DFT results

crystal & method & remark & bond dissociation energy at 0 K [eV] \\
\hline
gas-phase bond fission of AsO2I yielding AsOI + O & PBE0-D3(BJ)//ωB97X-D3(BJ) & not checked against measurements & 2.92 \\